Computed values

The etch step (*O)3Si(CF3) + HF(g) → (*O)3SiF + CHF3(g) (HF replacing CF3) on low-cristobalite SiO2(101) carrying 4.9 single silanol (≡Si–OH) sites per nm² (1.63 nm² cell) was studied in transition-state theory on RPBE//r²SCAN+rVV10 (remark: r2SCAN+rVV10 missed its lab check on barriers), where its decadic logarithm of the barrier-crossing frequency per vacant site in s⁻¹ from the gas at 1 Torr and 25 °C equals -31.5, its decadic logarithm of the barrier-crossing frequency per vacant site in s⁻¹ from the gas at 1 Torr and 250 °C equals -16.8, its decadic logarithm of the barrier-crossing frequency per vacant site in s⁻¹ from the gas at 1 Torr and 600 °C equals -8.8, its base-10 logarithm of the first-order rate constant in s⁻¹ for reaction of the adsorbed reactant at 25 °C equals -27.2, its base-10 logarithm of the first-order rate constant in s⁻¹ for reaction of the adsorbed reactant at 250 °C equals -9.9 and its base-10 logarithm of the first-order rate constant in s⁻¹ for reaction of the adsorbed reactant at 600 °C equals -0.6.
Within transition-state theory on HSE06-D3(BJ)//r²SCAN+rVV10, the etch step Br2(g) → Br (held as an anion, near the surface but with no covalent bond to it) + Br (on its neighbour Si and the site's own Si), with the surface's Si-Si (the named bond) parted (the first reaction of Br2 near the Si-Si back bond of (*Si)2SiBr2; once the site has reacted with 1 Br2) on (2×1)-reconstructed Si(100) carrying one Br on every dimer atom (1.18 nm² cell) (remark: r2SCAN+rVV10 missed its lab check on barriers; another bond may react more easily; includes the strain of a crowded layer; one ligand starts as a bridge to another atom) is found to have a common logarithm of the reaction frequency per free site in s⁻¹ at 25 °C, gas supplied at 1 Torr of -19.7, a common logarithm of the reaction frequency per free site in s⁻¹ at 250 °C, gas supplied at 1 Torr of -10.4, a common logarithm of the reaction frequency per free site in s⁻¹ at 600 °C, gas supplied at 1 Torr of -5.3, a log10 of the first-order rate constant in s⁻¹ for reaction of the adsorbed reactant at 25 °C of -14.8, a log10 of the first-order rate constant in s⁻¹ for reaction of the adsorbed reactant at 250 °C of -3.3 and a log10 of the first-order rate constant in s⁻¹ for reaction of the adsorbed reactant at 600 °C of 2.9.